Simulation summary

Crystal	Space group	Case	Method	Remark	Isotropic component of the ⁹¹Zr hyperfine tensor [MHz]
monoclinic HfZrO4 (HZO)	Pc	substitutional Cu on the Hf site (Cu_Hf), polar orthorhombic phase, Hf and Zr in alternate (001) planes, charge +1, spin 2, about C1 symmetry, nucleus: Zr with 7 O at 2.04 to 2.30 Å, 3.62 Å from the atom with the most spin	r2SCAN on HSE06 geometries	hardly checked against measurements for such a metal; this charge is never the stable one; a lower, rearranged state exists; the isotropic part is numerically unsure by about 3 MHz; the isotropic part lacks core polarization; in a test radical the isotropic part was over 25% off the all-electron value	-2.80
monoclinic zirconium dioxide	-	substitutional La on the Zr site (La_Zr), charge +1, spin 1, about C1 symmetry, nucleus: Zr with 7 O at 2.01 to 2.35 Å, 2.13 Å from the atom with the most spin	r2SCAN on HSE06 geometries	a lower, rearranged state exists; the isotropic part is numerically unsure by about 3 MHz; the isotropic part lacks core polarization; in a test radical the isotropic part was over 25% off the all-electron value	5.66
tetragonal ZrSiO4 (zirconium silicate)	I41/amd	vacancy on the Zr sublattice (V_Zr), charge -3, spin 1/2, about Cs symmetry, nucleus: Zr with 8 O at 2.13 to 2.28 Å, 4.59 Å from the atom with the most spin	HSE06	this charge is never the stable one; the state is in doubt; the isotropic part is numerically unsure by about 3 MHz; the isotropic part lacks core polarization	0.90
alpha-quartz silica	P3221	Zr–vacancy complex (Zr_Si–V_Si), charge -1, spin 1/2, about C1 symmetry, nucleus: Zr with 6 O at 1.96 to 2.42 Å, part of the defect, 2.42 Å from the atom with the most spin	HSE06	the isotropic part is numerically unsure by about 3 MHz; the isotropic part lacks core polarization	3.72